{"formula": "SrIr₂SiAs", "sg": "No. 123", "xc": "DFT-r2SCAN", "area-averaged γ of the equilibrium crystal shape (ECS) [J m⁻²]": 0.99, "relative area of the most exposed facet family in the Wulff construction [%]": 30, "particle flatness (Wulff model)": 1.82, "Wulff shape elongation": 1, "ECS sphericity": 0.90, "formation energy of a 5 nm nanoparticle [eV per atom]": -0.682}